Simulation summary

| compound | space group | system | method | computed band gap [eV] |
|---|---|---|---|---|
| ZrPdIn2 | Cmcm | (001) surface, 10.4 Å film | HISS | 0.00 |
| La₄Ni₄Fe₃RuAl₈ | I4̄2m | - | PBEsol+DMFT | 0.00 |